DFT results

[DFT-PBE] rhombohedral Cu2Ag4GaSi in R-3m: crystal density = 8.656 g cm⁻³, ⟨dNN⟩ = 2.711 Å, cell length a = 4.469 Å, c = 21.84 Å, average Cu-site bond length (8 nearest neighbors) = 2.735 Å
[DFT-r2SCAN] Sr2HfFeO6 in Fm-3m, -0.8% biaxial strain in the (001) plane: crystal density = 7.049 g cm⁻³, ⟨dNN⟩ = 2.062 Å, minimum distance from Fe to its nearest neighbors = 1.864 Å, longest Fe–neighbour distance in the first coordination sphere = 1.884 Å, strain perpendicular to the (001) plane = 0.345 %
[DFT-r2SCAN] rock-salt HfC: crystal density = 12.71 g cm⁻³, ⟨dNN⟩ = 2.317 Å, cell length a = 4.634 Å, average Hf-site bond length (6 nearest neighbors) = 2.317 Å [measured: density = 12.7 g/cm³ (cubic), a = 4.648 Å (B1)]
[DFT-PBEsol] PdReS4 in Imma: crystal density = 6.092 g cm⁻³, ⟨dNN⟩ = 2.372 Å, cell length a = 6.244 Å, length of lattice vector b = 7.166 Å, c = 10.26 Å, average Re-site bond length (6 nearest neighbors) = 2.367 Å
[PBE+D3(BJ)] BiVAs2Br2 in Pmm2: crystal density = 5.934 g cm⁻³, ⟨dNN⟩ = 2.590 Å, cell length a = 3.512 Å, length of lattice vector b = 15.59 Å, c = 5.821 Å, average As-site bond length (4 nearest neighbors) = 2.825 Å
[DFT-PBE] monoclinic LaHfFe4Si4 in C2/m: crystal density = 7.328 g cm⁻³, ⟨dNN⟩ = 2.392 Å, cell length a = 10.21 Å, length of lattice vector b = 3.958 Å, c = 7.931 Å, cell angle beta (conventional cell) = 112.5 degrees
[DFT-PBE] tetragonal Ba2SbTaO6 in P4/mmm: crystal density = 7.190 g cm⁻³, ⟨dNN⟩ = 2.247 Å, cell length a = 4.236 Å, c = 8.666 Å, average Sb-site bond length (6 nearest neighbors) = 2.204 Å
[DFT-PBEsol] trigonal ordered Cd0.5Zn0.5S in P3m1: crystal density = 4.580 g cm⁻³, ⟨dNN⟩ = 2.373 Å, cell length a = 3.937 Å, c = 6.532 Å, shortest interatomic distance involving Cd = 2.485 Å
[rev-vdW-DF2] cubic NiCl2 in Fm-3m, at 3 GPa: crystal density = 4.070 g cm⁻³, ⟨dNN⟩ = 2.580 Å, shortest interatomic distance involving Ni = 2.580 Å [measured: NiCl2 (R-3m) at ambient pressure: density = 3.55 g/cm³]
[DFT-PBEsol] trigonal InNbC2 in P3m1, P3m1 order with 25% unlike pairs: crystal density = 6.471 g cm⁻³, ⟨dNN⟩ = 2.096 Å, cell length a = 3.624 Å, c = 20.92 Å
[DFT-PBEsol] tetragonal CrFe2Co in I4/mmm (remark: doubtful): crystal density = 8.905 g cm⁻³, ⟨dNN⟩ = 2.443 Å, cell length a = 3.456 Å, c = 6.953 Å, average Cr-site bond length (8 nearest neighbors) = 2.447 Å
[DFT-PBE] monoclinic Hg2ZnSSe2 in Cm: crystal density = 6.748 g cm⁻³, ⟨dNN⟩ = 2.486 Å, cell length a = 14.02 Å, length of lattice vector b = 4.228 Å, c = 6.029 Å, cell angle beta (conventional cell) = 115.3 degrees
[DFT-PBEsol] W2HfSnSe8 in C2/m: crystal density = 7.677 g cm⁻³, ⟨dNN⟩ = 2.562 Å, cell length a = 12.26 Å, length of lattice vector b = 6.838 Å, c = 7.888 Å, cell angle beta (conventional cell) = 121.9 degrees
[DFT-r2SCAN] tetragonal ScLuIn2O6 in I-42m: crystal density = 7.059 g cm⁻³, ⟨dNN⟩ = 2.120 Å, cell length a = 5.707 Å, c = 7.881 Å, average In-site bond length (6 nearest neighbors) = 2.102 Å
[DFT-PBEsol] orthorhombic Bi2TiScO6 in Amm2: crystal density = 7.508 g cm⁻³, ⟨dNN⟩ = 1.983 Å, cell length a = 7.885 Å, length of lattice vector b = 5.723 Å, c = 5.948 Å, average Sc-site bond length (6 nearest neighbors) = 2.086 Å
[DFT-PBEsol] Ge3Si3N8 in C2: crystal density = 4.714 g cm⁻³, ⟨dNN⟩ = 1.763 Å, cell length a = 9.365 Å, length of lattice vector b = 6.638 Å, c = 6.575 Å, cell angle beta (conventional cell) = 134.4 degrees
[DFT-PBEsol] cubic Tl2RbBiI6 in Fm-3m: crystal density = 4.790 g cm⁻³, ⟨dNN⟩ = 3.339 Å, cell length a = 12.66 Å, average Tl-site bond length (12 nearest neighbors) = 4.480 Å
[DFT-PBE] rhombohedral CePb2TaO6 in R3 (remark: doubtful): crystal density = 8.413 g cm⁻³, average Ce-site bond length (6 nearest neighbors) = 2.394 Å
[DFT-PBE] rhombohedral ordered Ga0.5In0.5As0.5Sb0.5 in R3m: crystal density = 5.305 g cm⁻³, ⟨dNN⟩ = 2.590 Å, cell length a = 4.387 Å, c = 21.48 Å, average In-site bond length (4 nearest neighbors) = 2.733 Å
[DFT-PBEsol] rock-salt VC in Fm-3m: crystal density = 5.932 g cm⁻³, ⟨dNN⟩ = 2.065 Å, cell length a = 4.131 Å, average V-site bond length (6 nearest neighbors) = 2.065 Å [measured: density = 5.81 g/cm³ (NaCl type, theoretical (from lattice)), a = 4.15 Å (NaCl type)]
[DFT-PBE] Mn2Rh2SbAs3 in Pm: crystal density = 8.645 g cm⁻³, ⟨dNN⟩ = 2.431 Å, cell length a = 6.317 Å, length of lattice vector b = 3.582 Å, c = 11.24 Å, cell angle beta (conventional cell) = 90.50 degrees
[DFT-PBEsol] tetragonal BaNi2AsP in I4mm: crystal density = 6.421 g cm⁻³, ⟨dNN⟩ = 2.472 Å, cell length a = 3.961 Å, c = 11.89 Å, average P-site bond length (4 nearest neighbors) = 2.224 Å
[DFT-PBE] TaNbC2 in P4/mmm: crystal density = 11.00 g cm⁻³, ⟨dNN⟩ = 2.240 Å, cell length a = 3.168 Å, c = 4.481 Å, average Nb-site bond length (6 nearest neighbors) = 2.240 Å
[r2SCAN+rVV10] rhombohedral GaBAsSb in R3m: crystal density = 5.852 g cm⁻³, ⟨dNN⟩ = 2.251 Å, cell length a = 3.298 Å, c = 25.05 Å, mean distance between the Ga site and its first-shell neighbors = 2.626 Å
[DFT-PBE] trigonal NbSiC2 in P3m1: crystal density = 4.853 g cm⁻³, ⟨dNN⟩ = 1.969 Å, cell length a = 3.234 Å, c = 16.43 Å, average Nb-site bond length (4 nearest neighbors) = 2.074 Å
[DFT-PBEsol] hexagonal MoP in P63/mmc, started as NiAs type: crystal density = 7.468 g cm⁻³, ⟨dNN⟩ = 2.440 Å, cell length a = 3.191 Å, c = 6.402 Å, shortest interatomic distance involving Mo = 2.440 Å [measured: MoP (P-6m2): density = 7.34 g/cm³]
[DFT-PBE] ZnZrO3 in R3c: crystal density = 5.686 g cm⁻³, ⟨dNN⟩ = 2.027 Å, cell length a = 5.340 Å, c = 14.52 Å
[DFT-PBE] trigonal Pb3Ge13 in P3m1: crystal density = 5.958 g cm⁻³, ⟨dNN⟩ = 2.551 Å, cell length a = 4.228 Å, c = 28.18 Å, average Pb-site bond length (4 nearest neighbors) = 2.714 Å
[rev-vdW-DF2] rhombohedral AlSbSeTe2 in R3m: crystal density = 5.751 g cm⁻³, ⟨dNN⟩ = 2.834 Å, cell length a = 4.048 Å, c = 29.48 Å, average Al-site bond length (6 nearest neighbors) = 2.764 Å
[DFT-PBE] rhombohedral PbAl2TiO6 in R32: crystal density = 6.317 g cm⁻³, ⟨dNN⟩ = 1.926 Å, cell length a = 5.276 Å, c = 13.25 Å, average Pb-site bond length (3 nearest neighbors) = 2.373 Å
[PBE+D3(BJ)] tetragonal CuBeCl4 in P-4m2: crystal density = 2.862 g cm⁻³, ⟨dNN⟩ = 2.148 Å, cell length a = 3.381 Å, c = 10.88 Å, average Be-site bond length (4 nearest neighbors) = 2.060 Å
[DFT-PBE] fluorite-type PbF2: crystal density = 7.564 g cm⁻³, ⟨dNN⟩ = 2.595 Å, cell length a = 5.994 Å, average Pb-site bond length (8 nearest neighbors) = 2.595 Å [measured: density = 7.763 g/cm³ (fluorite, single crystal, 291 K), a = 5.927 Å (β, fluorite type)]